Formula; Symmetry; System; Functional; Remark; Surface energy γ [J/m^2]
tetragonal BaNi₂As₂; -; (101) facet, film thickness 11.5 Å; DFT-PBE; doubtful: it includes the strain energy of another functional's geometry; 0.59
orthorhombic AgCu₃O₂; Cmce; (110) facet, film thickness 8.7 Å; DFT (LDA); -; 1.12
rocksalt MgS; Fm3̄m; (001) facet, film thickness 15.7 Å; DFT-PBE; -; 0.40
rhombohedral Co₂PtNi₂; R3m; (112̄0) facet, film thickness 7.7 Å; DFT-PBEsol; -; 2.40